Simulation summary

We ran ωB97X-D3(BJ) on gaseous Ti(OtBu)4⁺ (doublet, cation of: tetrakis(tert-butoxo)titanium) and found that its minimum Ti–O distance between central atom and ligand is 1.738 Å, its longest Ti(center)–O(ligand) distance is 2.045 Å, its O-Ti-O bond angle (min.) is 106 degrees and its largest oxygen–titanium–oxygen bond angle is 113 degrees.